First-principles data

LAK on r2SCAN geometries gives a Zn atom (bonded to 4 O; to 5 O without the defect; 3.92 Å from the defect) at interstitial H (charge -1; as H on metal; nearest metals Ga at 1.9 Å, In at 1.9 Å, Ga at 3.0 Å, Ga at 3.2 Å and Ga at 3.3 Å) in amorphous indium gallium zinc oxide with an atomic ratio of In:Ga:Zn = 2:3:1 (remark: such values missed their lab check; a learned potential made the glass; usually not the lowest form at this charge) a ⁶⁷Zn quadrupolar coupling constant C_Q of -23.6 MHz.
HSE06 gives Sn on Si's site next to interstitial Co in diamond cubic Si [Fd-3m] (charge +1, spin 1, about C2v symmetry, nucleus: Si with 4 Si at 2.35 to 2.39 Å and 1 Co at 2.76 Å, 2.76 Å from the atom with the most spin, mean of 4 alike) (remark: the isotropic part lacks core polarization) an isotropic hyperfine interaction with the ²⁹Si nucleus of -7.78 MHz and an axial component b of the ²⁹Si hyperfine tensor (A∥ = a + 2b) of -0.75 MHz.
LAK on r2SCAN geometries gives an O atom (bonded to 1 In and 2 Ga; 2.57 Å from the defect) at interstitial H (charge +1; as a hydroxyl; nearest metals Ga at 2.4 Å, In at 2.8 Å, Ga at 2.8 Å, Ga at 3.0 Å and In at 3.1 Å) in amorphous In-Ga-Zn oxide (In:Ga:Zn = 1:4:1) (remark: such values missed their lab check; a learned potential made the glass) a ¹⁷O quadrupolar coupling constant C_Q of 5.22 MHz.
r2SCAN gives Se-doped InSb (F-43m, 9.0×10²⁰ cm⁻³, 6.25% of Sb sites substituted) (periodic dopant array, charge state q = 0, cell fixed to the undoped r2SCAN+rVV10 lattice, no SOC) (remark: not checked against measurements; the sampled k-points may miss some valleys) an E_F relative to the CB edge (undoped host, equal number of excess electrons, jellium countercharge) of 1.076 eV.